First-principles data

An O atom (bonded to 2 In, 1 Ga and 1 Zn; 2.80 Å from the defect) at interstitial H (charge -1; as a hydroxyl; nearest metals Ga at 2.5 Å, Ga at 2.7 Å, In at 2.7 Å, Zn at 2.7 Å and Ga at 2.8 Å) in amorphous InGaZnO$_{4}$ (a-InGaZnO$_{4}$) was studied in HSE06 on r2SCAN geometries (remark: such values missed their lab check; a learned potential made the glass; it may ionize in a larger cell; metals trap two of the electrons, and in HSE06 such forms are almost never as stable as charge +1; includes a lasting rearrangement of the glass), where its NQCC C_Q for ¹⁷O equals -2.05 MHz.
Within r²SCAN, an O atom (bonded to 4 Zn; 3.51 Å from the defect) at an O vacancy holding two H (charge 0; as two H on metals; the missing O was bonded to 4 Zn; nearest metals Zn at 1.7 Å, Zn at 1.8 Å, Zn at 2.8 Å, Zn at 2.9 Å and Zn at 3.7 Å) in amorphous Ga-Zn-O with Ga:Zn = 1:5 (remark: such values missed their lab check; a learned potential made the glass; the sign means little, as η is near 1) is found to have a NQCC C_Q for ¹⁷O of -1.97 MHz and an electric field gradient asymmetry parameter of 0.95.
An O atom (neighbours Zn at 2.03 Å (which has 3 O), Zn at 2.03 Å (5 O), Zn at 2.05 Å (4 O), Zn at 2.10 Å (4 O), Zn at 2.23 Å (5 O); 2.54 Å from the defect) at interstitial H (charge -1; as H on metal; nearest metals Zn at 1.6 Å, Zn at 1.7 Å, Zn at 2.4 Å, Zn at 2.6 Å and Zn at 3.1 Å) in amorphous In-Zn-O with In:Zn = 1:5 was studied in r²SCAN (remark: such values missed their lab check; a learned potential made the glass; usually not the lowest form at this charge), where its NQCC C_Q for ¹⁷O equals 2.51 MHz and its electric field gradient asymmetry parameter equals 0.68.
An O atom (bonded to 1 In and 3 Zn at 2.00 to 2.08 Å) in amorphous In-Ga-Zn oxide (In:Ga:Zn = 1:1:2) (defect-free, quenched sample 4) was studied in LAK on r2SCAN geometries (remark: such values missed their lab check; a learned potential made the glass), where its NQCC C_Q for ¹⁷O equals -0.95 MHz.